Computed values

The Be_B-Be_B complex in h-BN (space group #194) (at the measured lattice, charge 0, spin 1, about C1 symmetry, nucleus: Be with 3 N at 1.55 to 1.59 Å, part of the defect, 1.59 Å from the atom with the most spin) was studied in PBEsol on HSE06 geometries, where its isotropic ⁹Be HFCC a_iso equals 1.95 MHz, its ⁹Be anisotropic hyperfine parameter b (A∥ = a + 2b) equals -0.77 MHz, its CQ(⁹Be) equals 2.31 MHz and its net unpaired spin inside the atomic Voronoi polyhedron equals 0.020 electrons.